Simulation summary

crystal, symmetry, functional, formation energy [eV atom⁻¹]
Ta₄Fe₃, P6/mmm, r2SCAN+rVV10, -0.07